HSE06 run on wurtzite CdSe (P63mc), Ir on Cd's site finished: emission width at 300 K (electron capture at charge +1) = 0.31 eV
DD-RSH-CAM run on HfSiO4 (I41/amd), Ni on Hf's site (remark: this method missed its lab check on levels) finished: emission width at 300 K (electron capture at charge -1) = 0.87 eV
DD-RSH-CAM run on InAl3As4 (P-43m), interstitial Ti, an ordered alloy (remark: a lower state may be missing; a less sure level; this method missed its lab check on levels) finished: emission width at 300 K (electron capture at charge +2) = 0.23 eV
DD-RSH-CAM run on MgSe₄Zn₃ (P4̄3m, No. 215), Ta atom occupying a Zn lattice site (TaZn), an ordered alloy finished: emission width at 300 K (electron capture at charge +2) = 0.34 eV
DD-RSH-CAM run on Al₂AsSb (P4̄m2, No. 115), P atom occupying an Al lattice site (PAl), an ordered alloy finished: emission width at 300 K (hole capture at charge 0) = 0.24 eV
HSE06 run on YAG (yttrium aluminum garnet), Au atom occupying an Al lattice site (AuAl), on the 24d site with 4 O neighbours at a mean 1.77 Å finished: emission width at 300 K (electron capture at charge 0) = 0.91 eV
HSE06 run on rhombohedral perovskite lanthanum aluminum oxide, Gd atom occupying an Al lattice site (GdAl) finished: emission width at 300 K (electron capture at charge +1) = 0.76 eV
DD-RSH-CAM run on Al₃GaP₄ (P4̄3m, No. 215), Ir atom occupying an Al lattice site (IrAl), an ordered alloy finished: emission width at 300 K (electron capture at charge +1) = 0.25 eV
DD-RSH-CAM run on zirconium orthosilicate (I4₁/amd, No. 141), Ga atom occupying a Si lattice site (GaSi) (remark: this method missed its lab check on levels) finished: emission width at 300 K (electron capture at charge 0) = 0.77 eV
DD-RSH-CAM run on AlGaSb₂ (P4̄m2, No. 115), K atom occupying a Ga lattice site (KGa), an ordered alloy (remark: a charge may not be stable) finished: emission width at 300 K (electron capture at charge -1) = 0.29 eV
HSE06 run on MgSe₈Zn₇ (F4̄3m, No. 216), Fe atom occupying a Zn lattice site (FeZn), an ordered alloy, on the 24g site with 4 Se neighbours at a mean 2.46 Å (remark: this method missed its lab check on levels) finished: emission width at 300 K (electron capture at charge +1) = 0.29 eV
HSE06 run on tetragonal lead titanium oxide, Sc atom occupying a Pb lattice site (ScPb) (remark: this method missed its lab check on levels) finished: emission width at 300 K (hole capture at charge 0) = 0.68 eV
DD-RSH-CAM run on silicon carbodiimide nitride (Aea2, No. 41), Zr atom occupying a C lattice site (ZrC) finished: emission width at 300 K (electron capture at charge +1) = 0.72 eV
HSE06 run on Ga7AlAs8 (F-43m), interstitial C, an ordered alloy (remark: a lower state may be missing; this method missed its lab check on levels) finished: emission width at 300 K (hole capture at charge -1) = 0.36 eV
DD-RSH-CAM run on HfZrO4 (P21), interstitial Cr, an ordered alloy (remark: a lower state may be missing; this method missed its lab check on levels) finished: emission width at 300 K (hole capture at charge +2) = 0.94 eV
HSE06 run on rhombohedral barium titanium oxide (R3m, No. 160), vanadium atom occupying a Ti lattice site (remark: this method missed its lab check on levels) finished: emission width at 300 K (hole capture at charge 0) = 0.74 eV